Calculated properties

When an Y_i (q = 0) center in PPbSeY in P4/mmm, #123 (32-atom host supercell) is calculated with PBE, the largest displacement of a host atom is 0.613 Å.
We ran r2SCAN on a F_i (q = 0) center in F6VZr in I4/mmm, #139 (32-atom host supercell) and found that its largest displacement of a host atom is 0.476 Å.
When a H_i (q = 0) center in L10 NiPt in P4/mmm, #123 (32-atom host supercell) is calculated with PBE, the largest displacement of a host atom is 0.044 Å.
We ran PBEsol on a N_i (q = 0) center in delta3-MoN (32-atom host supercell) and found that its largest displacement of a host atom is 0.336 Å.
We ran r2SCAN on a neutral In interstitial in zinc-blende InP in F-43m (32-atom cell) and found that its largest displacement of a host atom is 0.130 Å.
When a Ge_i (q = 0) center in Ge3N4 in I-43d, #220 (28-atom host supercell) is calculated with PBE, the largest displacement of a host atom is 1.118 Å.
When a S_i (q = 0) center in SZn in Cm, #8 (30-atom host supercell) is calculated with r2SCAN, the largest displacement of a host atom is 1.218 Å.
When a B_i (q = 0) center in MoN2W in P3m1, #156 (32-atom host supercell) is calculated with PBE, the largest displacement of a host atom is 0.227 Å.
When a C_i (q = 0) center in O2Ru in P4_2/mnm, #136 (24-atom host supercell) is calculated with r2SCAN, the largest displacement of a host atom is 0.418 Å.
We ran PBE on a B_i (q = 0) center in MoP in P3m1, #156 (36-atom host supercell) and found that its largest displacement of a host atom is 0.129 Å.
When a Ti_i (q = 0) center in As2BaOTi2 in P4/mmm, #123 (24-atom host supercell) is calculated with PBEsol, the largest displacement of a host atom is 0.618 Å.
We ran PBEsol on an In_i (q = 0) center in InN3Y2 in I4/mmm, #139 (30-atom host supercell) and found that its largest displacement of a host atom is 1.160 Å.